First-principles data

DFT-PBE run on CoPtGeSi (Pm) finished: mass density = 10.25 g/cc, average distance from each atom to its closest neighbor = 2.383 Å, lattice parameter a = 5.357 Å, b = 3.527 Å, unit-cell edge length c = 6.084 Å, angle β between the conventional lattice vectors a and c = 90.03 degrees
DFT-PBEsol run on Au3Mg2 (P-3m1) finished: mass density = 10.84 g/cc, average distance from each atom to its closest neighbor = 2.727 Å, lattice parameter a = 4.492 Å, unit-cell edge length c = 5.605 Å, ⟨d_NN⟩ (Mg site, 11-fold coordination) = 2.997 Å
DFT-PBE run on AlSb finished: mass density = 4.096 g/cc, average distance from each atom to its closest neighbor = 2.696 Å, lattice parameter a = 6.225 Å, ⟨d_NN⟩ (Sb site, 4-fold coordination) = 2.696 Å [lab value: density = 4.26 g/cm³ (300 K), a = 6.136 Å (298 K)]
DFT-r2SCAN run on KNaSe (F4̄3m) finished: mass density = 2.407 g/cc, average distance from each atom to its closest neighbor = 3.162 Å, lattice parameter a = 7.301 Å, ⟨d_NN⟩ (K site, 4-fold coordination) = 3.162 Å
DFT-PBEsol run on Ge₃N₄ (I4̄3d), ε_[110] = +1.2%, uniaxial finished: mass density = 5.722 g/cc, average distance from each atom to its closest neighbor = 1.850 Å, shortest N–neighbor distance in the first coordination shell = 1.850 Å, distance from N to its farthest first-shell neighbor = 1.857 Å, average transverse strain = -0.318 % [lab value: unstrained Ge3N4 (phase not stated): density = 5.2 g/cm³]
PBE+D3(BJ) run on HfSe₂ (Pa3̄) finished: mass density = 8.005 g/cc, average distance from each atom to its closest neighbor = 2.677 Å, lattice parameter a = 6.536 Å, closest interatomic contact involving hafnium = 2.677 Å [lab value: HfSe2 (P-3m1): density = 7.46 g/cm³]
rVV10 run on GeTe (Pnma) finished: mass density = 5.711 g/cc, average distance from each atom to its closest neighbor = 2.894 Å, lattice parameter a = 12.31 Å, b = 4.280 Å, unit-cell edge length c = 4.420 Å, closest interatomic contact involving germanium = 2.894 Å [lab value: GeTe (R3m): density = 6.19 g/cm³ (298 K)]
DFT-PBEsol run on ZnCd3Se4 (P-43m) finished: mass density = 5.593 g/cc, average distance from each atom to its closest neighbor = 2.525 Å, lattice parameter a = 5.975 Å, ⟨d_NN⟩ (Se site, 4-fold coordination) = 2.589 Å
DFT-r2SCAN run on B₂In₅N₇ (R3m) finished: mass density = 6.362 g/cc, average distance from each atom to its closest neighbor = 1.900 Å, lattice parameter a = 3.316 Å, unit-cell edge length c = 57.05 Å, ⟨d_NN⟩ (In site, 4-fold coordination) = 2.115 Å
DFT-PBE run on AuBiHg₂ (F4̄3m) finished: mass density = 13.60 g/cc, average distance from each atom to its closest neighbor = 3.175 Å, lattice parameter a = 7.333 Å, ⟨d_NN⟩ (Hg site, 8-fold coordination) = 3.175 Å
rev-vdW-DF2 run on HfSi3C2Ge2 (P3m1) finished: mass density = 5.815 g/cc, average distance from each atom to its closest neighbor = 2.082 Å, lattice parameter a = 3.161 Å, unit-cell edge length c = 14.25 Å, Hf-site bond distance averaged over the first neighbor shell = 2.370 Å
PBE+D3(BJ) run on SSeW (P3̄m1) finished: mass density = 8.770 g/cc, average distance from each atom to its closest neighbor = 2.452 Å, lattice parameter a = 3.215 Å, unit-cell edge length c = 12.47 Å, ⟨d_NN⟩ (W site, 6-fold coordination) = 2.471 Å
DFT-PBE run on CTaTiV (R3m) finished: mass density = 8.739 g/cc, average distance from each atom to its closest neighbor = 2.316 Å, lattice parameter a = 3.008 Å, unit-cell edge length c = 21.23 Å, ⟨d_NN⟩ (V site, 12-fold coordination) = 2.935 Å
DFT-r2SCAN run on Cl₆CuK₂Pb (Fm3̄m) finished: mass density = 3.390 g/cc, average distance from each atom to its closest neighbor = 2.699 Å, lattice parameter a = 10.32 Å, ⟨d_NN⟩ (Cl site, 2-fold coordination) = 2.581 Å
DFT-PBE run on K6TaNbS16 (C2) finished: mass density = 2.567 g/cc, average distance from each atom to its closest neighbor = 2.411 Å, lattice parameter a = 12.76 Å, b = 8.233 Å, unit-cell edge length c = 12.76 Å, angle β between the conventional lattice vectors a and c = 99.64 degrees
DFT-PBEsol run on Al₂GaInSe₆ (Pm) finished: mass density = 4.589 g/cc, average distance from each atom to its closest neighbor = 2.398 Å, lattice parameter a = 6.122 Å, b = 3.831 Å, unit-cell edge length c = 10.99 Å, angle β between the conventional lattice vectors a and c = 90.18 degrees
DFT-PBEsol run on AlGaLa₂Se₆ (P4/mmm) finished: mass density = 5.966 g/cc, average distance from each atom to its closest neighbor = 2.641 Å, lattice parameter a = 4.896 Å, unit-cell edge length c = 9.849 Å, ⟨d_NN⟩ (Se site, 2-fold coordination) = 2.453 Å
DFT-r2SCAN run on SiSn (P6₃/mmc) finished: mass density = 5.407 g/cc, average distance from each atom to its closest neighbor = 2.828 Å, lattice parameter a = 3.901 Å, unit-cell edge length c = 6.842 Å, closest interatomic contact involving tin = 2.828 Å
DFT (LDA) run on Ag₄CsSe₃ (P4/mmm) finished: mass density = 7.132 g/cc, average distance from each atom to its closest neighbor = 2.738 Å, lattice parameter a = 4.254 Å, unit-cell edge length c = 10.31 Å, ⟨d_NN⟩ (Ag site, 8-fold coordination) = 2.836 Å
DFT-PBEsol run on Cu₅NiTi₄ (P4/mmm) finished: mass density = 7.063 g/cc, average distance from each atom to its closest neighbor = 2.565 Å, lattice parameter a = 3.067 Å, unit-cell edge length c = 14.20 Å, ⟨d_NN⟩ (Cu site, 14-fold coordination) = 2.764 Å
DFT-PBEsol run on InN₃Y₂ (P3̄m1) finished: mass density = 6.768 g/cc, average distance from each atom to its closest neighbor = 2.384 Å, lattice parameter a = 3.417 Å, unit-cell edge length c = 8.117 Å, ⟨d_NN⟩ (Y site, 6-fold coordination) = 2.402 Å
rVV10 run on Se₂Zr (P6₃/mmc) finished: mass density = 5.272 g/cc, average distance from each atom to its closest neighbor = 2.749 Å, lattice parameter a = 3.742 Å, unit-cell edge length c = 12.94 Å, ⟨d_NN⟩ (Zr site, 6-fold coordination) = 2.749 Å [lab value: Se2Zr (P-3m1): density = 5.47 g/cm³]
DFT-PBEsol run on Ru4NiSi10 (I4/m) finished: mass density = 5.931 g/cc, average distance from each atom to its closest neighbor = 2.355 Å, lattice parameter a = 8.082 Å, unit-cell edge length c = 6.377 Å, ⟨d_NN⟩ (Ru site, 8-fold coordination) = 2.479 Å
PBE+D3(BJ) run on TaPtAs2I2 (Pm) finished: mass density = 8.661 g/cc, average distance from each atom to its closest neighbor = 2.631 Å, lattice parameter a = 6.165 Å, b = 3.654 Å, unit-cell edge length c = 6.635 Å, angle β between the conventional lattice vectors a and c = 90.11 degrees